Relaxed structures from a DFT study of the gas-phase protolysis ScCp2Cl + CH3OH → Sc(CH3O)Cp2 + HCl

They can include metastable forms and fragments. Learned potentials proposed many of the starting structures.

A free molecule (11 C, 13 H, 1 O and 1 Sc atoms, singlet), relaxed in ωB97X-D3(BJ):
26
pbc="F F F"
Sc -0.004 -0.096 0.108
C 2.232 1.205 1.938
H 1.95 1.628 2.921
H 2.42 2.055 1.251
H 3.192 0.67 2.074
O 1.247 0.349 1.461
C -1.766 -1.261 1.379
H -2.334 -0.704 2.127
C -2.108 -1.407 0.006
H -2.981 -0.976 -0.486
C -1.11 -2.196 -0.609
H -1.075 -2.483 -1.661
C -0.15 -2.54 0.383
H 0.748 -3.141 0.228
C -0.569 -1.979 1.612
H -0.024 -2.023 2.553
C 0.226 2.197 -0.758
H 0.398 3 -0.04
C -1.041 1.719 -1.189
H -2.014 2.109 -0.885
C -0.82 0.663 -2.106
H -1.59 0.084 -2.614
C 0.578 0.463 -2.216
H 1.071 -0.283 -2.841
C 1.224 1.423 -1.391
H 2.3 1.524 -1.246

The reactants' complex (11 C, 1 Cl, 14 H, 1 O and 1 Sc atoms, singlet), relaxed in ωB97X-D3(BJ):
28
pbc="F F F"
Sc -0.472 -0.225 -0.016
C -0.886 -2.626 0.225
H -1.923 -2.944 0.341
C 0 -2.262 1.266
H -0.223 -2.276 2.332
C 1.228 -1.864 0.676
H 2.118 -1.529 1.209
C 1.1 -2.001 -0.727
H 1.863 -1.76 -1.468
C -0.206 -2.463 -1.009
H -0.635 -2.623 -1.997
C 0.543 1.761 1.046
H 1.519 2.114 0.709
C -0.721 2.171 0.54
H -0.9 2.876 -0.272
C -1.723 1.483 1.258
H -2.794 1.55 1.077
C -1.085 0.635 2.198
H -1.586 -0.033 2.9
C 0.316 0.823 2.078
H 1.082 0.32 2.665
Cl -2.425 -0.096 -1.482
C 1.283 1.704 -2.248
H 2.238 1.497 -1.747
H 1.456 1.762 -3.334
H 0.886 2.665 -1.884
O 0.405 0.624 -1.945
H -0.456 0.717 -2.393
